Crystal & Space group & Functional & Result \\
\hline
pyrochlore Tm$_{2}$Ru$_{2}$O$_{7}$ & - & r²SCAN & nearest-neighbour Ru–O distance 1.99 angstrom; nearest-neighbour Tm–O distance 2.18 angstrom \\
C$_{2}$H$_{9}$NO$_{6}$P$_{2}$ & #2 & r²SCAN+rVV10 & effective electron mass at 27° to the [1$\bar{1}$$\bar{1}$] direction 0.64 m_e; electron mass 22° off the a-axis 0.80 m_e; effective electron mass at 10° to the [1$\bar{1}$1] direction 0.92 m_e \\
CaYb2O4 & Pnma & r²SCAN & pressure derivative of the band gap -7.4 meV/GPa; theoretical hydrostatic deformation potential of the gap (dE_g/dlnV) 0.84 eV; theoretical hydrostatic deformation potential of the lowest direct gap (dE/d ln V) 0.46 eV; d ln M/d ln V 0.00; inverse volume compressibility 115 GPa \\
Cu$_{11}$Mg$_{4}$O$_{15}$ & #6 & r²SCAN & B$_{0}$ 109 GPa \\
CsTlCeCl$_{6}$ & #163 & r²SCAN+rVV10 & principal EFG component V$_{zz}$ at the Ce site 1.71 ×10²¹ V/m²; electric field gradient asymmetry η at the cerium nucleus 0.00; principal EFG component V$_{zz}$ at the Cl site 3.33 ×10²¹ V/m²; electric field gradient asymmetry η at the chlorine nucleus 0.62; magnitude of e²qQ/h at the Cl site 6.58 MHz; highest pure quadrupole resonance frequency of chlorine 3.49 MHz \\
Zr$_{3}$Ta & #63 & r²SCAN & mean atoms-in-molecules (AIM) basin volume for Zr 19.3 Å^3; mean atoms-in-molecules (AIM) basin volume for Ta 29.5 Å^3 \\
LaTiRh & #129 & r²SCAN & bulk resistivity times mean free path along the axis where the product is largest 11.4 ×10⁻¹⁶ Ω m² \\
NiPd & Cmcm & r²SCAN & width of the photon-energy range with hyperbolic dispersion 0.00 eV; average imaginary part of the interband relative permittivity (800–2500 nm) 51 \\
MgNi$_{3}$As$_{2}$ & #12 & r²SCAN & formation energy per atom -0.3 eV per atom \\
K$_{2}$ZrGe$_{2}$O$_{6}$ & #12 & r²SCAN & 4p orbital population per Ge atom (occupied states) 1.3; occupied Ge 4p band center relative to the valence band maximum -4.03 eV; 2p orbital population per O atom (occupied states) 5.0; occupied O 2p band center relative to the valence band maximum -2.69 eV \\
In$_{2}$(BF$_{4}$)F & #8 & r²SCAN+rVV10 & formation energy per atom -2.5 eV per atom \\
La$_{2}$Au$_{4}$Ge$_{3}$Bi & #115 & r²SCAN & lightness (L*) 79; a* value 1; colour coordinate b* 1; CIELAB chroma 1 \\
SrLa2Zn9 & R-3m & r²SCAN & shear modulus G 18.9 GPa; Young's modulus of elasticity 51.5 GPa; Poisson's ratio ν 0.36; mass density 6.71 g/cm³; inverse volume compressibility 61.3 GPa; universal elastic anisotropy (A$_{U}$) 2.0 \\
RbVSe$_{2}$ & #70 & r²SCAN+rVV10 & ΔE to next VB (same spin) 0.00 eV \\
Si$_{2}$Te$_{3}$S & #8 & GW (G0W0 from r²SCAN) & theoretical band-gap energy 1.9 eV \\
Rh$_{2}$SiAs & #31 & r²SCAN & bulk resistivity times mean free path along the axis where the product is largest 61.5 ×10⁻¹⁶ Ω m² \\